## GaBP<sub>2</sub>(11-20) surface [P3m1, no. 156], 7.0 Å thick film
RPBE results
electron affinity χ: 4.12 eV

## ScTaO<sub>4</sub> (scandium tantalate) [C2/c, no. 15], (010) surface, 16.2 Å thick film
HSE03 results
electron affinity χ: 2.62 eV

## InTe [I4/mcm], (101) surface, 8.1 Å film
GGA-PBEsol results
electron affinity χ: 4.09 eV

## ordered Mg<sub>0.5</sub>Zn<sub>0.5</sub>O(110) surface [P4/mmm, no. 123], 12.7 Å thick film
PBEsol+D3(BJ) results
electron affinity χ: 2.83 eV

## LiAgF<sub>2</sub>(110) surface [I-42d, no. 122], 3.7 Å thick film
GGA-PBE results
electron affinity χ: 3.47 eV

## W<sub>2</sub>MoS<sub>3</sub>Se<sub>3</sub> [Cm, no. 8], isolated sheet, 2-layer stack
vdW-DF2 results
remark: doubtful
electron affinity χ: 4.82 eV

## wurtzite MgTe [P63mc], (10-10) surface, 16.0 Å film
r²SCAN results
electron affinity χ: 3.13 eV

## orthorhombic perovskite strontium zirconate(100) surface [Pnma, no. 62], 8.7 Å thick film
r²SCAN results
electron affinity χ: 2.02 eV